BN (space group F-43m), C on B's site next to Si on B's site, charge +1, spin 1/2, about Cs symmetry, nucleus: B with 4 N at 1.54 to 1.57 Å, 2.32 Å from the atom with the most spin
functional: DFT-HSE06
remark: this charge is never the stable one; in a test radical the isotropic part was over 25% off the all-electron value
isotropic ¹¹B hyperfine coupling a: 18.0 MHz
axial ¹¹B hyperfine coupling b (A∥ = a + 2b): 1.40 MHz

wurtzite GaN (space group P63mc), B on Ga's site next to Zn on Ga's site, charge 0, spin 1/2, about C1 symmetry, nucleus: B with 3 N at 1.49 to 1.55 Å, part of the defect, 2.78 Å from the atom with the most spin
functional: DFT-HSE06
remark: in a test radical the isotropic part was over 25% off the all-electron value
isotropic ¹¹B hyperfine coupling a: -0.87 MHz
axial ¹¹B hyperfine coupling b (A∥ = a + 2b): 0.64 MHz